First-principles data

At the r²SCAN+rVV10 level, C₁₀H₁₀Br₂O₆ (space group #9) shows a density of states effective mass for electrons of 11 m_0, an effective density of states for electrons at T = 300 K of 8.7e+20 per cm³, an energy separation between the two lowest conduction bands of 0.00 eV, a hole effective mass of 4.9 m_0, a hole density-of-states effective mass of 7.6 m_0 and a VB effective density of states at 300 K of 5.3e+20 per cm³.
At the r²SCAN+rVV10 level, Fr2Rb5O2Br3 (space group I4/mmm) shows a density of states effective mass for electrons of 0.35 m_0, an effective density of states for electrons at T = 300 K of 5.3e+18 per cm³, an energy separation between the two lowest conduction bands of 0.85 eV, a hole effective mass of 1.6 m_0, a hole density-of-states effective mass of 5.1 m_0 and a VB effective density of states at 300 K of 2.9e+20 per cm³.
According to DFT (r2SCAN), H1 S1 Tb1 (space group #187) has a density of states effective mass for electrons of 0.32 m_0, an effective density of states for electrons at T = 300 K of 4.5e+18 per cm³, an energy separation between the two lowest conduction bands of 2.16 eV, a hole effective mass of 0.27 m_0, a hole density-of-states effective mass of 0.34 m_0 and a VB effective density of states at 300 K of 4.9e+18 per cm³.
According to DFT (r2SCAN), Bi2 Cl1 O4 Sc1 (space group #123) has a density of states effective mass for electrons of 0.29 m_0, an effective density of states for electrons at T = 300 K of 3.9e+18 per cm³, an energy separation between the two lowest conduction bands of 2.04 eV, a hole effective mass of 0.96 m_0, a hole density-of-states effective mass of 1.8 m_0 and a VB effective density of states at 300 K of 6.1e+19 per cm³.
At the DFT (r2SCAN) level, Ca1 Cd3 O4 (space group #221) shows a density of states effective mass for electrons of 0.17 m_0, an effective density of states for electrons at T = 300 K of 1.8e+18 per cm³, an energy separation between the two lowest conduction bands of 3.78 eV, a hole effective mass of 1.0 m_0, a hole density-of-states effective mass of 2.9 m_0 and a VB effective density of states at 300 K of 1.3e+20 per cm³.
According to r²SCAN+rVV10, EuCl2 (space group Pnma) has a density of states effective mass for electrons of 0.44 m_0, an effective density of states for electrons at T = 300 K of 7.4e+18 per cm³, a gap to the next-higher conduction band in the same spin channel of 0.50 eV, an exchange splitting between the conduction band minima of the two spin channels of 0.50 eV, a hole density-of-states effective mass of 39 m_0 and a VB effective density of states at 300 K of 6.2e+21 per cm³.
At the r²SCAN+rVV10 level, MgCl₂·H₂O (space group #62) shows a density of states effective mass for electrons of 0.40 m_0, an effective density of states for electrons at T = 300 K of 6.3e+18 per cm³, an energy separation between the two lowest conduction bands of 1.28 eV, a hole effective mass of 3.6 m_0, a hole density-of-states effective mass of 7.0 m_0 and a VB effective density of states at 300 K of 4.7e+20 per cm³.
At the r²SCAN+U+rVV10 level, Cl5 Co1 Pb1 Rb1 (space group #15) shows a density of states effective mass for electrons of 10 m_0, an effective density of states for electrons at T = 300 K of 7.9e+20 per cm³, a gap to the next-higher conduction band in the same spin channel of 0.01 eV, a hole effective mass of 2.2 m_0, a hole density-of-states effective mass of 3.6 m_0 and a VB effective density of states at 300 K of 1.7e+20 per cm³.
According to DFT (r2SCAN), Nd2 S5 U1 (space group #62) has a density of states effective mass for electrons of 0.48 m_0, an effective density of states for electrons at T = 300 K of 8.3e+18 per cm³, a gap to the next-higher conduction band in the same spin channel of 0.14 eV, an exchange splitting between the conduction band minima of the two spin channels of 0.33 eV, a hole effective mass of 3.0 m_0 and a hole density-of-states effective mass of 2.4 m_0.
According to r²SCAN+rVV10, C₁₁H₁₅N₅O₃ (space group #2) has a density of states effective mass for electrons of 8.2 m_0, an effective density of states for electrons at T = 300 K of 5.9e+20 per cm³, an energy separation between the two lowest conduction bands of 0.05 eV, a hole effective mass of 37 m_0, a hole density-of-states effective mass of 14 m_0 and a VB effective density of states at 300 K of 1.4e+21 per cm³.
According to r²SCAN+rVV10, C₄H₈Br₂CdO₄Pb₂ (space group #2) has a density of states effective mass for electrons of 2.0 m_0, an effective density of states for electrons at T = 300 K of 7.2e+19 per cm³, an energy separation between the two lowest conduction bands of 0.34 eV, a hole effective mass of 3.5 m_0, a hole density-of-states effective mass of 5.6 m_0 and a VB effective density of states at 300 K of 3.3e+20 per cm³.
According to r²SCAN+rVV10, C9H10O4 (space group P1) has a density of states effective mass for electrons of 3.3 m_0, an effective density of states for electrons at T = 300 K of 1.5e+20 per cm³, an energy separation between the two lowest conduction bands of 0.77 eV, a hole effective mass of 4.7 m_0, a hole density-of-states effective mass of 7.6 m_0 and a VB effective density of states at 300 K of 5.2e+20 per cm³.
At the r²SCAN+rVV10 level, H1 Hg2 O6 Re1 (space group #8) shows a density of states effective mass for electrons of 0.67 m_0, an effective density of states for electrons at T = 300 K of 1.4e+19 per cm³, an energy separation between the two lowest conduction bands of 1.21 eV, a hole effective mass of 3.3 m_0, a hole density-of-states effective mass of 10 m_0 and a VB effective density of states at 300 K of 8.1e+20 per cm³.
At the DFT (r2SCAN) level, RbHIF7 (space group P-1) shows a density of states effective mass for electrons of 7.2 m_0, an effective density of states for electrons at T = 300 K of 4.9e+20 per cm³, an energy separation between the two lowest conduction bands of 0.01 eV, a hole effective mass of 25 m_0, a hole density-of-states effective mass of 17 m_0 and a VB effective density of states at 300 K of 1.8e+21 per cm³.
At the r²SCAN+rVV10 level, C₁₅H₁₉NO₄S (space group #4) shows a density of states effective mass for electrons of 10 m_0, an effective density of states for electrons at T = 300 K of 8.5e+20 per cm³, an energy separation between the two lowest conduction bands of 0.00 eV, a hole effective mass of 12 m_0, a hole density-of-states effective mass of 7.6 m_0 and a VB effective density of states at 300 K of 5.2e+20 per cm³.
According to r²SCAN+rVV10, K3 S4 Ta1 (space group #62) has a density of states effective mass for electrons of 3.1 m_0, an effective density of states for electrons at T = 300 K of 1.4e+20 per cm³, an energy separation between the two lowest conduction bands of 0.00 eV, a hole effective mass of 2.5 m_0, a hole density-of-states effective mass of 2.3 m_0 and a VB effective density of states at 300 K of 8.7e+19 per cm³.
At the r²SCAN+rVV10 level, C₂₂H₂₂N₂O₆ (space group #2) shows a density of states effective mass for electrons of 6.8 m_0, an effective density of states for electrons at T = 300 K of 4.4e+20 per cm³, an energy separation between the two lowest conduction bands of 0.32 eV, a hole effective mass of 4.9 m_0, a hole density-of-states effective mass of 5.1 m_0 and a VB effective density of states at 300 K of 2.9e+20 per cm³.
At the r²SCAN+rVV10 level, K5BrCl4 (space group R-3m) shows a density of states effective mass for electrons of 0.43 m_0, an effective density of states for electrons at T = 300 K of 7.1e+18 per cm³, an energy separation between the two lowest conduction bands of 0.44 eV, a hole effective mass of 4.3 m_0, a hole density-of-states effective mass of 5.5 m_0 and a VB effective density of states at 300 K of 3.3e+20 per cm³.
According to DFT (r2SCAN), K2 O2 (space group #71) has a density of states effective mass for electrons of 1.3 m_0, an effective density of states for electrons at T = 300 K of 3.6e+19 per cm³, an energy separation between the two lowest conduction bands of 2.05 eV, a hole effective mass of 5.4 m_0, a hole density-of-states effective mass of 6.9 m_0 and a VB effective density of states at 300 K of 4.5e+20 per cm³.
At the r²SCAN+rVV10 level, Ac1 S4 Tl5 (space group #12) shows a density of states effective mass for electrons of 0.94 m_0, an effective density of states for electrons at T = 300 K of 2.3e+19 per cm³, an energy separation between the two lowest conduction bands of 0.80 eV, a hole effective mass of 0.37 m_0, a hole density-of-states effective mass of 0.51 m_0 and a VB effective density of states at 300 K of 9.1e+18 per cm³.
According to r²SCAN+U, Cs2 F7 In1 V2 (space group #139) has a density of states effective mass for electrons of 2.5 m_0, an effective density of states for electrons at T = 300 K of 9.7e+19 per cm³, a gap to the next-higher conduction band in the same spin channel of 0.00 eV, a hole density-of-states effective mass of 48 m_0, a VB effective density of states at 300 K of 8.2e+21 per cm³ and an energy separation to the next valence band of the same spin of 0.00 eV.
According to r²SCAN+U, Na2GaMoF8 (space group Cmmm) has a density of states effective mass for electrons of 0.58 m_0, an effective density of states for electrons at T = 300 K of 1.1e+19 per cm³, a gap to the next-higher conduction band in the same spin channel of 1.12 eV, an exchange splitting between the conduction band minima of the two spin channels of 0.26 eV, a hole effective mass of 17 m_0 and a hole density-of-states effective mass of 12 m_0.
At the DFT (r2SCAN) level, K4 O12 Pu3 Zn1 (space group #229) shows a density of states effective mass for electrons of 8.3 m_0, an effective density of states for electrons at T = 300 K of 6e+20 per cm³, a gap to the next-higher conduction band in the same spin channel of 0.00 eV, an exchange splitting between the conduction band minima of the two spin channels of 1.07 eV, a hole effective mass of 1.3 m_0 and a hole density-of-states effective mass of 1.1 m_0.
According to r²SCAN+rVV10, CH7N9 (space group P21/c) has a density of states effective mass for electrons of 10 m_0, an effective density of states for electrons at T = 300 K of 8.5e+20 per cm³, an energy separation between the two lowest conduction bands of 0.00 eV, a hole effective mass of 16 m_0, a hole density-of-states effective mass of 14 m_0 and a VB effective density of states at 300 K of 1.4e+21 per cm³.
According to r²SCAN+rVV10, Br1 Cd1 Cl3 Cs2 (space group #71) has a density of states effective mass for electrons of 0.54 m_0, an effective density of states for electrons at T = 300 K of 9.9e+18 per cm³, an energy separation between the two lowest conduction bands of 2.01 eV, a hole effective mass of 0.84 m_0, a hole density-of-states effective mass of 1.9 m_0 and a VB effective density of states at 300 K of 6.6e+19 per cm³.
At the DFT (r2SCAN) level, Na6PoO5 (space group I4mm) shows a density of states effective mass for electrons of 3.3 m_0, an effective density of states for electrons at T = 300 K of 1.5e+20 per cm³, an energy separation between the two lowest conduction bands of 1.11 eV, a hole effective mass of 1.7 m_0, a hole density-of-states effective mass of 2.5 m_0 and a VB effective density of states at 300 K of 9.8e+19 per cm³.
According to DFT (r2SCAN), Rb4RuO4 (space group I4/m) has a density of states effective mass for electrons of 18 m_0, an effective density of states for electrons at T = 300 K of 1.9e+21 per cm³, a gap to the next-higher conduction band in the same spin channel of 0.68 eV, a hole density-of-states effective mass of 34 m_0, a VB effective density of states at 300 K of 5e+21 per cm³ and an energy separation to the next valence band of the same spin of 0.00 eV.
According to r²SCAN+rVV10, Bi2 Sn3 Te6 (space group #166) has a density of states effective mass for electrons of 0.64 m_0, an effective density of states for electrons at T = 300 K of 1.3e+19 per cm³, an energy separation between the two lowest conduction bands of 0.07 eV, a hole effective mass of 0.32 m_0, a hole density-of-states effective mass of 0.32 m_0 and a VB effective density of states at 300 K of 4.5e+18 per cm³.
According to DFT (r2SCAN), B1 O9 W1 Y3 (space group #173) has a density of states effective mass for electrons of 3.0 m_0, an effective density of states for electrons at T = 300 K of 1.3e+20 per cm³, an energy separation between the two lowest conduction bands of 0.18 eV, a hole effective mass of 3.4 m_0, a hole density-of-states effective mass of 6.3 m_0 and a VB effective density of states at 300 K of 4e+20 per cm³.
According to r²SCAN+rVV10, Ag2 Cl3 N1 (space group #12) has a density of states effective mass for electrons of 4.3 m_0, an effective density of states for electrons at T = 300 K of 2.2e+20 per cm³, an energy separation between the two lowest conduction bands of 3.09 eV, a hole effective mass of 1.8 m_0, a hole density-of-states effective mass of 4.1 m_0 and a VB effective density of states at 300 K of 2.1e+20 per cm³.
According to DFT (r2SCAN), langasite-type Ba₃Ga₃TaSi₂O₁₄ has a density of states effective mass for electrons of 0.72 m_0, an effective density of states for electrons at T = 300 K of 1.5e+19 per cm³, an energy separation between the two lowest conduction bands of 0.81 eV, a hole effective mass of 5.4 m_0, a hole density-of-states effective mass of 8.1 m_0 and a VB effective density of states at 300 K of 5.8e+20 per cm³.
According to r²SCAN+rVV10, C₇H₁₂AgBrN₂O₇S (space group #2) has a density of states effective mass for electrons of 7.6 m_0, an effective density of states for electrons at T = 300 K of 5.2e+20 per cm³, an energy separation between the two lowest conduction bands of 0.34 eV, a hole effective mass of 19 m_0, a hole density-of-states effective mass of 9.2 m_0 and a VB effective density of states at 300 K of 7e+20 per cm³.